Simulation summary

Formula & Space group & System & Method & Atomic volume [Å^3/atom] \\
\hline
Hf$_{2}$TiSe$_{3}$S$_{3}$ & P1 & under 4.5 GPa & rVV10 & 21.2 \\